Computed values

orthorhombic BaMgMnS3 (Cmcm) was studied in DFT (r2SCAN), where its gap slope with pressure equals -43.6 meV/GPa, its computed gap slope with log volume equals 2.19 eV, its computed least direct gap slope with log volume equals 1.78 eV, its log moment slope with log volume equals 0.10 and its hydrostatic bulk modulus equals 50.2 GPa.
Ag5SbTe4 (C2/m) was studied in r²SCAN+rVV10, where its elastic constant (C11) equals 79.4 GPa, its elastic constant (C12) equals 54.8 GPa, its elastic constant (C13) equals 49.1 GPa, its elastic constant (C22) equals 85.0 GPa, its elastic constant (C23) equals 34.0 GPa and its elastic constant (C33) equals 54.7 GPa.